rhombohedral Zr₂GaC (R3̄m), (112̄0) slab, 8.2 Å thick film by r²SCAN -> surface energy 2.26 J/m2
1T-SnS₂, Li replacing Sn (Li_Sn), 25% Li substitution by r²SCAN+rVV10 -> unit-cell parameter a 3.801 Å, length of lattice vector c 5.143 Å, average bond length at the dopant site (6 nearest neighbors) 2.628 Å, change in average atomic volume -9.411 %
hexagonal Zn₁₅In (P6̄m2), Au replacing Zn (Au_Zn) (site 3 of 5), 1 out of 45 by MACE-MPA-0 (machine-learned potential) -> energy of substitution -0.54 eV
tetragonal WO₃ (P4̄2₁m), Fe replacing W (Fe_W), 1 out of 8 by DD-r²SCANH (remark: doubtful) -> calculated largest energy gap near the Fermi level 1.536 eV; vs measured: undoped WO3 (P21/c): band gap = 2.7 eV (indirect)
trigonal HfTiSe₂Te₂ (P3m1), Bi replacing Te (Bi_Te) (site 2 of 4), 1 out of 12 by rVV10 -> near-Fermi-level density of states (DOS, window half-width ≈ 0.4 eV) 0.441 states/eV per atom
orthorhombic Ga₃BP₄ (Pmm2) by MVS -> conduction-band effective mass 0.47 m_e
V6IrGa (Pm-3), Ge substituting for Ga, 1 in 4 by GGA-PBEsol -> near-Fermi-level density of states (DOS, window half-width ≈ 0.4 eV) 0.993 states/eV per atom
MnP-type ZrTe, (1 1 0) slab, 8.3 Å thick film by r²SCAN -> calculated VBM–CBM gap 0.00 eV
BSe, Si replacing B (Si_B) in a sheet, 1 out of 32 by r²SCAN -> calculated largest energy gap near the Fermi level 2.730 eV, calculated occupied-unoccupied gap 0.000 eV
MgCoGa2, (010) film, about 7 Å thick (on the ordered crystal's own axes), with In for the outermost Ga by LDA -> near-Fermi-level density of states (DOS, window half-width ≈ 0.2 eV) 0.658 states/eV per atom
Ba2Sr3InGa5 (P-6m2), Cd substituting for Ga (3-fold site), 1 in 20 by HSE (remark: doubtful: it includes the strain energy of another functional's geometry) -> energy of substitution 0.39 eV
Hf2TiAl3 (P63/mmc), (10-10) surface, 13.9 Å film by GGA-PBEsol -> near-Fermi-level density of states (DOS, window half-width ≈ 0.2 eV) 0.971 states/eV per atom
Ti2TaSi6 (C222) by HSE -> near-Fermi-level density of states (DOS, window half-width ≈ 0.2 eV) 0.231 states/eV per atom
orthorhombic CaAgBi (Cmc2₁), neutral vacancy on the Ag sublattice (V_Ag), 24-atom cell, chemical potentials of the pure elements by HSE (remark: doubtful: it includes the strain energy of another functional's geometry) -> E_f 0.31 eV
tetragonal Sr₂RuCoSi₂ (P4̄m2), neutral Si antisite on the Co site (Si_Co), supercell of 24 atoms by r²SCAN -> near-Fermi-level density of states (DOS, window half-width ≈ 0.4 eV) 0.608 states/eV per atom
orthorhombic InSe (Pmmn), Pb replacing In (Pb_In) (6-fold site), 1 out of 12 by GGA-PBEsol -> energy of substitution -0.01 eV